{"formula": "yttrium nickel silicide Y₃Ni₄Si₄", "sg": "Immm, no. 71", "xc": "MACE-MPA-0 (machine-learned potential)", "remark": "without LO-TO splitting", "highest optical phonon frequency at Γ [cm-1]": 365}
{"formula": "ScAuPb5", "sg": "P4/mmm", "xc": "PET-OMAD-S (machine-learned potential)", "remark": "without LO-TO splitting", "highest optical phonon frequency at Γ [cm-1]": 103}
{"formula": "thallium tin bromide Tl₂SnBr₆", "sg": "Fm3̄m, no. 225", "xc": "SevenNet-l3i5 (machine-learned potential)", "remark": "without LO-TO splitting", "highest optical phonon frequency at Γ [cm-1]": 204}
{"formula": "Ni-In compound Ni₆In", "sg": "R3̄, no. 148", "xc": "PBEsol", "remark": "without LO-TO splitting", "highest optical phonon frequency at Γ [cm-1]": 277}
{"formula": "lanthanum nickel nitride La₃Ni₂N₆", "sg": "I4/mmm, no. 139", "xc": "PET-MAD-S 1.6 (machine-learned potential)", "remark": "not the ground state; without LO-TO splitting", "highest optical phonon frequency at Γ [cm-1]": 486}
{"formula": "AlCo₂Hf₂Ir₂Sn", "sg": "P4̄m2, no. 115", "xc": "PET-OMat-S (machine-learned potential)", "remark": "without LO-TO splitting", "highest optical phonon frequency at Γ [cm-1]": 285}
{"formula": "CsCl-type CuZr", "xc": "MACE-MPA-0 (machine-learned potential)", "remark": "without LO-TO splitting", "highest optical phonon frequency at Γ [cm-1]": 133}
{"formula": "ludlockite As₁₀Fe₄O₂₂Pb", "xc": "rVV10", "remark": "not the ground state; without LO-TO splitting", "highest optical phonon frequency at Γ [cm-1]": 725}
{"formula": "cubic Al₃Ti", "xc": "PBEsol", "remark": "without LO-TO splitting", "highest optical phonon frequency at Γ [cm-1]": 353}
{"formula": "zirconium titanium carbide Zr₄TiC₄", "sg": "I4/m, no. 87", "xc": "PBEsol", "remark": "without LO-TO splitting", "highest optical phonon frequency at Γ [cm-1]": 657}
{"formula": "BaAs", "sg": "P-6m2", "xc": "PBEsol", "remark": "without LO-TO splitting", "highest optical phonon frequency at Γ [cm-1]": 189}
{"formula": "CSe₂", "sg": "P4₂/mnm, no. 136", "case": "at 2 GPa", "xc": "PET-MAD-S 1.6+D3(BJ) (machine-learned potential)", "remark": "without LO-TO splitting", "highest optical phonon frequency at Γ [cm-1]": 1306}
{"formula": "CoPb8", "sg": "P-62m", "xc": "PET-OMat-S (machine-learned potential)", "remark": "without LO-TO splitting", "highest optical phonon frequency at Γ [cm-1]": 135}
{"formula": "Ti-Mn-Fe-Pt compound TiMnFePt", "sg": "Pmmm, no. 47", "xc": "MACE-MPA-0 (machine-learned potential)", "remark": "doubtful: it relaxed to a cell whose proportions differ from the given one's by over 8%; without LO-TO splitting", "highest optical phonon frequency at Γ [cm-1]": 263}
{"formula": "ClF₃PdTl₂", "sg": "Amm2, no. 38", "xc": "WC", "remark": "without LO-TO splitting", "highest optical phonon frequency at Γ [cm-1]": 504}
{"formula": "tungsten sulfide WS₂", "case": "freestanding sheet, +0.5% biaxial strain in its plane", "xc": "GFN1-xTB (tight binding)", "remark": "without LO-TO splitting", "highest optical phonon frequency at Γ [cm-1]": 447}
{"formula": "Ru-Ni-Cu-Al compound RuNiCu₃Al₅", "sg": "P4mm, no. 99", "xc": "r2SCAN", "remark": "without LO-TO splitting", "highest optical phonon frequency at Γ [cm-1]": 401}
{"formula": "lanthanum samarium iridium selenide LaSm₅IrSe₂", "sg": "Amm2, no. 38", "xc": "MACE-MPA-0 (machine-learned potential)", "remark": "without LO-TO splitting", "highest optical phonon frequency at Γ [cm-1]": 139}
{"formula": "ScInBr6", "sg": "Fm-3m", "xc": "PBEsol", "remark": "without LO-TO splitting", "highest optical phonon frequency at Γ [cm-1]": 213}
{"formula": "Ni-Ir-Co compound Ni₃Ir₂Co₅", "sg": "P3m1, no. 156", "xc": "PET-OMat-S (machine-learned potential)", "remark": "without LO-TO splitting", "highest optical phonon frequency at Γ [cm-1]": 285}
{"formula": "lithium germanide LiGe₂", "sg": "R3̄m, no. 166", "xc": "r2SCAN", "remark": "without LO-TO splitting", "highest optical phonon frequency at Γ [cm-1]": 386}
{"formula": "CuLa₂LiO₂S₂", "sg": "P4̄m2, no. 115", "xc": "SevenNet-l3i5 (machine-learned potential)", "remark": "without LO-TO splitting", "highest optical phonon frequency at Γ [cm-1]": 471}
{"formula": "palladium lithium antimonide Pd₅Li₂Sb", "sg": "I4/mmm, no. 139", "xc": "PET-OMat-S (machine-learned potential)", "remark": "without LO-TO splitting", "highest optical phonon frequency at Γ [cm-1]": 415}
{"formula": "strontium lead oxide Sr₂PbO₄", "sg": "P2₁/c, no. 14", "xc": "MACE-MPA-0 (machine-learned potential)", "remark": "without LO-TO splitting", "highest optical phonon frequency at Γ [cm-1]": 611}